First-principles data

Sr4Ag3Ga (Pmm2)
functional: r2SCAN meta-GGA
bulk elastic modulus: 30 GPa

Cs3RhClF5 (Cm)
functional: PET-MAD-S 1.6 (machine-learned potential)
bulk elastic modulus: 13 GPa

MoNi5 (P-62m)
functional: SevenNet-l3i5 (machine-learned potential)
bulk elastic modulus: 219 GPa

Ta2WCo9 (R3m)
functional: MACE-MPA-0 (machine-learned potential)
bulk elastic modulus: 243 GPa

V2GaO6 (C2/m)
functional: SevenNet-l3i5 (machine-learned potential)
bulk elastic modulus: 122 GPa

SrCuS2 (P4/mmm)
functional: GGA-PBEsol
bulk elastic modulus: 63 GPa

Zn2Sc3AlO8 (R-3m)
functional: SevenNet-l3i5+D3(BJ) (machine-learned potential)
bulk elastic modulus: 158 GPa

La2Ru3CoPb4 (P-4m2)
functional: r2SCAN meta-GGA
bulk elastic modulus: 91 GPa

AgAlTiTe4 (I-4)
functional: MACE-MPA-0 (machine-learned potential)
bulk elastic modulus: 16 GPa

InAlSe2 (R-3m)
functional: r2SCAN meta-GGA
bulk elastic modulus: 52 GPa

SrTlO6I (P312)
functional: MACE-MPA-0 (machine-learned potential)
bulk elastic modulus: 69 GPa

Zr3Te2 (I4/mmm)
functional: rev-vdW-DF2
bulk elastic modulus: 52 GPa